Computed values

Hf4CuZn3 in P4/mmm, neutral Hf-site vacancy (14-fold site), 32-site supercell by hybrid DFT (HSE06) -> electronic DOS in a window of about ±0.4 eV centered on the Fermi energy 0.529 states/eV per atom
Zr4TiAl3 in Fmmm by DFT (r2SCAN) -> electronic DOS in a window of about ±0.4 eV centered on the Fermi energy 0.746 states/eV per atom, degree of spin polarisation around E_F -6.46 %, largest local spin magnetic moment μ_spin 1.185 μB
TaWMoP3 in R3, Ti substituting for Ta, 1 in 4 by hybrid DFT (HSE06) -> electronic DOS in a window of about ±0.4 eV centered on the Fermi energy 0.382 states/eV per atom
Ta11Nb in C2/m by DFT (PBEsol) -> electronic DOS in a window of about ±0.4 eV centered on the Fermi energy 1.307 states/eV per atom
1T-VS2, Br replacing S, on 1 of 18 sublattice sites by HSE06+D3(BJ) -> electronic DOS in a window of about ±0.4 eV centered on the Fermi energy 0.127 states/eV per atom, degree of spin polarisation around E_F 90.78 %, total spin magnetic moment of the cell 10 μB, largest local spin magnetic moment μ_spin 1.435 μB
Hf2AgCu in P4mm, neutral Cu-site vacancy, 32-site supercell by hybrid DFT (HSE06) -> electronic DOS in a window of about ±0.4 eV centered on the Fermi energy 0.431 states/eV per atom
skutterudite SrPt4Ge12 by rev-vdW-DF2 -> electronic DOS in a window of about ±0.4 eV centered on the Fermi energy 0.482 states/eV per atom
AuCu3-type NpPd3, neutral Np-site vacancy, 32-site supercell by DFT (r2SCAN) -> electronic DOS in a window of about ±0.4 eV centered on the Fermi energy 0.478 states/eV per atom, degree of spin polarisation around E_F 3.32 %, total spin magnetic moment of the cell 4.669 μB, largest local spin magnetic moment μ_spin 3.361 μB
MnFeCo2Ni4 in P4/mmm, Ir replacing Co (next to 4 Mn and 8 Ni), on 1 of 8 sublattice sites by DFT (r2SCAN) (remark: doubtful: the cell isn't fully relaxed) -> electronic DOS in a window of about ±0.4 eV centered on the Fermi energy 0.608 states/eV per atom, degree of spin polarisation around E_F -42.00 %, total spin magnetic moment of the cell 50.33 μB, largest local spin magnetic moment μ_spin 3.555 μB
Ca6Mg5Al in C2/m, Zn substituting for Mg (site 1 of 3), 1 in 10 by HISS -> electronic DOS in a window of about ±0.4 eV centered on the Fermi energy 0.545 states/eV per atom
Pt4CuAl7 in R3m by DFT (PBEsol) -> electronic DOS in a window of about ±0.4 eV centered on the Fermi energy 0.389 states/eV per atom
CoIn8 in P31m by DFT (r2SCAN) -> electronic DOS in a window of about ±0.4 eV centered on the Fermi energy 0.479 states/eV per atom
Mg2YSnN in P4/mmm by HSEsol -> electronic DOS in a window of about ±0.4 eV centered on the Fermi energy 0.054 states/eV per atom
Co3PdNi6 in P21/m by DFT (r2SCAN) -> electronic DOS in a window of about ±0.4 eV centered on the Fermi energy 0.984 states/eV per atom, degree of spin polarisation around E_F -68.94 %, arithmetic mean of the Voigt and Reuss shear moduli 88.08 GPa, VRH-averaged elastic modulus E 232.6 GPa, largest local spin magnetic moment μ_spin 2.025 μB, Poisson's ratio ν_H in the Hill approximation 0.320
Ta3W12Mo in C2/m, Zr replacing W (site 5 of 6), on 1 of 36 sublattice sites by r²SCAN+D3(BJ)+SOC -> electronic DOS in a window of about ±0.4 eV centered on the Fermi energy 0.402 states/eV per atom
FeAg2ZnO4 in P2/m, neutral Fe antisite on the Ag site (site 2 of 2), 32-site supercell by BLYP -> electronic DOS in a window of about ±0.4 eV centered on the Fermi energy 0.566 states/eV per atom, degree of spin polarisation around E_F -45.82 %, total spin magnetic moment of the cell 15.85 μB, largest local spin magnetic moment μ_spin 3.167 μB
Mn2Fe9Pt in P2/m, Li replacing Mn, on 1 of 6 sublattice sites by DFT (PBEsol) -> electronic DOS in a window of about ±0.4 eV centered on the Fermi energy 1.095 states/eV per atom, degree of spin polarisation around E_F 15.11 %, total spin magnetic moment of the cell 67.4 μB, largest local spin magnetic moment μ_spin 2.484 μB
Mo12PtSi3 in Pmmm, neutral C at an interstitial site, 32-site supercell by MGGAC -> electronic DOS in a window of about ±0.4 eV centered on the Fermi energy 0.487 states/eV per atom
Y5Ir2 in P-1, Ru replacing Ir, on 1 of 8 sublattice sites by HSE12 -> electronic DOS in a window of about ±0.4 eV centered on the Fermi energy 0.670 states/eV per atom
Na2MnSnO4 in P2/m, Al replacing Mn, on 1 of 4 sublattice sites by DFT (r2SCAN) -> electronic DOS in a window of about ±0.4 eV centered on the Fermi energy 0.055 states/eV per atom, degree of spin polarisation around E_F -1.77 %, total spin magnetic moment of the cell 14.93 μB, largest local spin magnetic moment μ_spin 4.398 μB
La4SbSe2S in Imma by DFT (PBEsol) -> electronic DOS in a window of about ±0.4 eV centered on the Fermi energy 0.528 states/eV per atom
alpha-SnO by DFT (r2SCAN) -> electronic DOS in a window of about ±0.4 eV centered on the Fermi energy 0.035 states/eV per atom
LaAg2SnGe in I4mm, Al replacing Ge, on 1 of 5 sublattice sites by DFT (r2SCAN) -> electronic DOS in a window of about ±0.4 eV centered on the Fermi energy 0.283 states/eV per atom
V2CrCo in P4/mmm, Cu replacing Co, on 1 of 8 sublattice sites by DFT (PBEsol) -> electronic DOS in a window of about ±0.4 eV centered on the Fermi energy 1.016 states/eV per atom, degree of spin polarisation around E_F 13.15 %, total spin magnetic moment of the cell 4.748 μB, largest local spin magnetic moment μ_spin 0.831 μB
Ir2Zn2Ga in P4/mbm, Sn substituting for Zn, 1 in 12 by DFT (PBEsol) -> electronic DOS in a window of about ±0.4 eV centered on the Fermi energy 0.328 states/eV per atom
Zr3InC in Cmcm by DFT (r2SCAN) -> electronic DOS in a window of about ±0.4 eV centered on the Fermi energy 0.598 states/eV per atom
Ba7Al4Ge9 in Fmm2, Hg replacing Al (4-fold site), on 1 of 8 sublattice sites by r²SCAN+SOC -> electronic DOS in a window of about ±0.4 eV centered on the Fermi energy 0.304 states/eV per atom
InAl2N2As in Cm by DFT (r2SCAN) -> electronic DOS in a window of about ±0.4 eV centered on the Fermi energy 0.047 states/eV per atom
Mg14CuAl in P-6m2, neutral Al antisite on the Mg site (next to 1 Al, 1 Cu and 10 Mg), 48-site supercell by hybrid DFT (HSE06) -> electronic DOS in a window of about ±0.4 eV centered on the Fermi energy 0.301 states/eV per atom
Zr5TaCoGa2 in Cm, close pair by rMS-RPBEl -> electronic DOS in a window of about ±0.4 eV centered on the Fermi energy 0.972 states/eV per atom
WAl3 in C2/m, Zr substituting for W (11-fold site), 25% Zr by v2-sregTM -> electronic DOS in a window of about ±0.4 eV centered on the Fermi energy 0.344 states/eV per atom
Ca2Rh4AlSi3 in C222 by DFT (r2SCAN) -> electronic DOS in a window of about ±0.4 eV centered on the Fermi energy 0.421 states/eV per atom